- second intermediate formed during Si–N scission of the Si3N4 model cluster Si(NH2)3-NHSiH3 by H2F3⁻ in water, 3 further explicit waters, etchant at 1 mol/L, associative path; at this point: adduct: B3LYP-D4/C-PCM r(Si–N_leaving) 1.860 Å, d(Si–F) of the new bond 1.717 Å, new bond–leaving group bond angle 89 deg
- bare molybdenum(110), reaction MoOCl4 → MoOCl3* + Cl* at a full inhibitor layer of acetic acid (bound by AcOH → C2H3O* + O* + ½ H2; 3.9 per nm²), in-plane cell area 1.54 nm²: optB88-vdW//r2SCAN+rVV10 (remark: not checked against measurements; other bonds change too) ΔE, separated reactants → adsorbed products -3.09 eV
- pristine monoclinic HfO2(-111), one impact of a neutral 50 eV Ar atom, incident along the normal, aimed at a point 0.1 Å from the middle of the widest gap between the top atoms, on a line that passes 0.30 Å from O 2.0 Å below the top and 1.78 Å from Hf 1.5 Å below the top, slab at 0 K, depths below the host's highest atom, negative above it: r2SCAN molecular dynamics (remark: one trajectory, not a mean) potential energy change at 24.8 fs 22.00 eV, potential energy change at 29.8 fs 31.47 eV, potential energy change at 72.3 fs 26.16 eV, potential energy change at 146.2 fs 30.37 eV, potential energy change at 188.6 fs 26.63 eV, potential energy change at 272.8 fs 24.15 eV
- Cs4Au7Sn2 [R-3m], r2SCAN structure: r2SCAN with spin–orbit coupling + Boltzmann transport with a constant mean free path (remark: the same calculation in r2SCAN missed its lab check; a component's sign depends on the scattering that is assumed) ordinary Hall coefficient R_0 at 295 K in a weak field parallel to a (negative for electron-like carriers) -0.392 ×10⁻¹⁰ m³/C, weak-field ordinary Hall constant at 295 K for a c-axis field (positive if hole-like) -39.8 ×10⁻¹⁰ m³/C, directionally averaged low-field Hall coefficient R_0 at T = 295 K -13.5 ×10⁻¹⁰ m³/C